We ran r2SCAN+rVV10 with HSE06 band edges on a film of ZrTe$_{3}$(001) [P2$_{1}$/m] on ScAlO$_{3}$(100) [Pnma] (remark: this method failed a lab check: a barrier's change between two metals on one substrate) and found that its Schottky barrier Φ$_{n}$ is 4.08 eV and its Schottky barrier Φ$_{p}$ is 2.45 eV.
When a Zr$_{2}$Ga/Ge(110) stack is calculated with r2SCAN with HSE06 band edges (remark: this method failed its lab check), the Schottky barrier Φ$_{n}$ is 0.53 eV and the Schottky barrier Φ$_{p}$ is 0.12 eV.
When a CoAl/Ge(001) stack is calculated with r2SCAN with HSE06 band edges (remark: this method failed its lab check), the Schottky barrier Φ$_{n}$ is 0.66 eV and the Schottky barrier Φ$_{p}$ is 0.00 eV.
When Ga_Si at the A-type NiSi$_{2}$/Si(111) interface (1.95×10¹⁴ per cm²) is calculated with hybrid DFT (HSE06) (remark: an idealized interface; the same calculation in r2SCAN failed its lab check), the electron SBH is 0.81 eV and the p-type Schottky barrier height is 0.34 eV.
When a TaSi$_{2}$/Si(001) stack, with H segregation is calculated with r2SCAN with HSE06 band edges (remark: this method failed its lab check), the Schottky barrier Φ$_{n}$ is 0.53 eV and the Schottky barrier Φ$_{p}$ is 0.59 eV.
When a film of LaCuO$_{3}$(10$\bar{1}$4) [R$\bar{3}$c] on Cs$_{2}$Se$_{3}$(010) [Cmc2$_{1}$] is calculated with r2SCAN+rVV10 with HSE06 band edges (remark: this method failed a lab check: a barrier's change between two metals on one substrate), the Schottky barrier Φ$_{n}$ is 1.16 eV and the Schottky barrier Φ$_{p}$ is 0.48 eV.
We ran r2SCAN+rVV10 with HSE06 band edges on the Co(0001)–MgF$_{2}$(110) interface and found that its Schottky barrier Φ$_{n}$ is 3.05 eV.
When Ge-doped CoSi$_{2}$/Si(001) interface with a half-filled Co plane (Ge on Si site) (1.69×10¹⁴ per cm²) is calculated with hybrid DFT (HSE06) (remark: an idealized interface; the same calculation in r2SCAN failed its lab check), the electron SBH is 0.80 eV and the p-type Schottky barrier height is 0.36 eV.
When a film of LaZn(110) [Pm$\bar{3}$m] on AlInN$_{2}$(100) [Pmc2$_{1}$] [wurtzite (11-20)] is calculated with r2SCAN+rVV10 with HSE06 band edges (remark: this method failed a lab check: a barrier's change between two metals on one substrate), the Schottky barrier Φ$_{n}$ is 0.88 eV and the Schottky barrier Φ$_{p}$ is 1.64 eV.
When CuTe on AlN(10-10) is calculated with r2SCAN with HSE06 band edges (remark: this method failed its lab check), the Schottky barrier Φ$_{n}$ is 3.08 eV and the Schottky barrier Φ$_{p}$ is 2.52 eV.
We ran r2SCAN+rVV10 with HSE06 band edges on a film of Ag$_{2}$F(01$\bar{1}$1) [P$\bar{3}$m1] on AgGaSe$_{2}$(101) [I$\bar{4}$2d] (remark: this method failed a lab check: a barrier's change between two metals on one substrate) and found that its Schottky barrier Φ$_{n}$ is 0.37 eV and its Schottky barrier Φ$_{p}$ is 1.02 eV.
We ran r2SCAN with HSE06 band edges on TaRu on 4H-SiC(000-1) (remark: this method failed its lab check) and found that its Schottky barrier Φ$_{n}$ is 1.13 eV and its Schottky barrier Φ$_{p}$ is 2.01 eV.